First-principles data

crystal & case & functional & remark & oxygen-17 quadrupolar coupling C_Q [MHz] \\
\hline
a-InGaZnO4 at a low density of 4.75 g/cm³ & O atom (bonded to 1 In, 1 Ga and 2 Zn at 1.93 to 2.16 Å), defect-free, quenched sample 5 & r2SCAN with semicore states & such values missed their lab check; a learned potential made the glass & -2.72 \\